[rev-vdW-DF2] Mo((CH3)3CN)2(CH3NCH2)(N(CH3)2) adsorbed on Mo(111): net Bader charge on the adsorbate = -2.36 e, work function change on adsorption (one adsorbate per 1.55 nm²) = -1.14 eV, highest harmonic wavenumber of the adsorbate = 3121 cm-1
[r2SCAN+rVV10] pyridine adsorbed on amorphous SiO2 with 4.1 OH per nm², molecular adsorption, coverage 0.69 nm⁻² (remark: one small patch, and a learned potential made the glass; the surface is metastable, as it has a lower form): net Bader charge on the adsorbate = 0.10 e, vacuum level shift on adsorption = -0.08 eV
[rev-vdW-DF2] adsorbed cyclo-C(CH2CH3)CH(O)CHCHCHCH on the (10-11) surface of ruthenium: net Bader charge on the adsorbate = -0.93 e, work function change on adsorption (one adsorbate per 0.93 nm²) = -1.07 eV, highest harmonic wavenumber of the adsorbate = 3066 cm-1
[rev-vdW-DF2] CCHC adsorbed on Rh(211): net Bader charge on the adsorbate = -0.64 e, work function change on adsorption (one adsorbate per 1.07 nm²) = -0.17 eV, highest harmonic wavenumber of the adsorbate = 3021 cm-1